LDA run on SrMg4AgZn2 (R-3m), Cd on the Ag site, 1 in 4 finished: electronic density of states near the Fermi level (within about 0.4 eV) = 0.426 states/eV per atom
HSE06 run on Cs2MnBr6 (Fm-3m), In on the Mn site, 1 in 4 (remark: doubtful: the moment doesn't fit the electron count, so bands are partly filled on this k-mesh) finished: calculated largest eigenvalue gap in the neighborhood of the Fermi level = 1.710 eV, calculated E_LUMO − E_HOMO = 0.000 eV, M_tot per cell = 9.55 μB, largest local magnetic moment (spin contribution) = 3.576 μB
optB86b-vdW run on MgLaAgIn (110) surface (F-43m), 10.3 Å film (remark: doubtful: it includes the strain energy of another functional's geometry) finished: surface formation energy = 1.0 J m-2
r²SCAN+rVV10 run on Co2PdNi3 (C2/m) (remark: doubtful: it includes the strain energy of another functional's geometry) finished: formation energy from the elements = 0.1 eV/atom
r²SCAN+rVV10 run on Ca2MgRh3 (10-10) surface (P6_3/mmc), 14.2 Å film finished: work function Φ = 3.0 eV
HSEsol run on AgCuAl2Te4 (I-42m) finished: calculated energy gap = 1.5 eV
r²SCAN+SOC run on CePdSb (P63/mmc), (11-20) surface, 4.6 Å film finished: conduction band minimum below the vacuum level = 4.0 eV
GGA-PBEsol run on ordered BeS0.5Se0.5 (I-42d), As on the S site, 1 in 8 finished: energy of substitution = 3.0 eV
rVV10 run on LaCu2Bi2S2O4 (C2/m), B on the S site, 1 in 8 (remark: doubtful: it relaxed to a cell whose proportions differ from the given one's by over 8%) finished: electronic density of states near the Fermi level (within about 0.4 eV) = 0.249 states/eV per atom
r²SCAN+SOC run on CuGePSe (11-20) surface (R3m), 9.6 Å film finished: conduction band minimum below the vacuum level = 4.8 eV
GGA-PBEsol run on SrAuCuGe2 (100) surface (I-4m2), 10.9 Å film finished: surface formation energy = 1.0 J m-2
HISS run on ordered MgS0.25Te0.75 (Pmm2) finished: calculated largest eigenvalue gap in the neighborhood of the Fermi level = 2.962 eV, calculated E_LUMO − E_HOMO = 2.962 eV
HSE06 run on La3Mn2N5 (100) surface (Immm), 7.2 Å film (remark: not the ground state) finished: largest local magnetic moment (spin contribution) = 3.032 μB
r²SCAN run on Li2SrAg2P2 (R-3m) finished: unit cell dimension a = 4.364 Å, c lattice constant = 23.57 Å, ρ = 4.859 g/cm³, mean nearest-neighbour distance = 2.637 Å, shortest nearest-neighbor distance = 2.538 Å
r²SCAN run on NaScAs2O7 (C2), neutral O vacancy (site 1 of 4), 33-atom cell, from the pure elements finished: E_f = 3.0 eV
PET-OMAD-S (machine-learned potential) run on Mg5Se3STe (Cm) finished: V/N = 21 Å3/atom
HSE06 run on Ru2IrCo (11-20) surface (P-6m2), 4.0 Å film finished: calculated energy gap = 0.0 eV
r²SCAN run on Ca2PdAu (110) surface (Fm-3m), 5.0 Å film finished: mean nearest-neighbour distance = 2.855 Å, slab thickness between the outermost nuclei = 2.776 Å, shortest nearest-neighbor distance = 2.829 Å
r²SCAN run on Rb2ZnAsH (010) surface (P2_1/m), 8.4 Å film finished: ionisation energy = 2.4 eV
HSE06 run on Sc4CNO2 (I4/mmm), neutral O vacancy, 40-atom cell, from the pure elements (remark: doubtful: it includes the strain energy of another functional's geometry) finished: E_f = 6.6 eV
HSE06 run on LaAlWO6 (P312), (11-20) surface, 10.1 Å film finished: surface formation energy = 1.0 J m-2
HSEsol run on Ti2NiAl (100) surface (I4/mmm), 4.1 Å film finished: calculated energy gap = 0.0 eV
vdW-DF-cx run on Pd2Zn3Al2 (C2/m) finished: electronic density of states near the Fermi level (within about 0.2 eV) = 0.190 states/eV per atom
LDA run on ScTi2N3 (Immm) finished: electronic density of states near the Fermi level (within about 0.2 eV) = 0.354 states/eV per atom